triclinic Al2 Ge5 O13 (space group P1̄, #2) was studied in r²SCAN+rVV10, where its G equals 145 GPa and its E-modulus equals 362 GPa.

cubic K1 Pt3 (space group Pm3̄m, #221) was studied in r2SCAN, where its volume per atom equals 17.4 Å³/atom.

Within r2SCAN, Mg3Al14O24 (space group Cm) is found to have a density ρ of 3.61 g/cm^3, a formation energy ΔE_cp relative to the most competing phases of 21 meV atom⁻¹ and an E_coh of 6.27 eV per atom.

Within r2SCAN, tetragonal Ca4 O4 Ta1 (space group P4/nmm, #129) is found to have a density ρ of 5.16 g/cm^3, an E_coh of 5.83 eV per atom and a total DOS at the Fermi energy of 0.247 per eV per atom.